Simulation summary

[DFT (r2SCAN)] YSi3 [I4/mmm], interstitial Te: volume change on inserting one Te atom = 44.8 Å³, change in total cell magnetisation on addition of one tellurium atom = 0.00 Bohr magnetons
[DFT (r2SCAN)] monoclinic Dy2O3 [C2/m], interstitial Te (remark: 4f moments left out): volume change on inserting one Te atom = 29.4 Å³, change in total cell magnetisation on addition of one tellurium atom = 0.00 Bohr magnetons